First-principles data

Calculations on Ba2ZnO3 (space group C2/c) (species: CO2) with DFT-r2SCAN yield an exothermicity of the CO₂ uptake reaction of 2.68 eV per molecule and a first-step CO₂ uptake by mass of 11.3 %.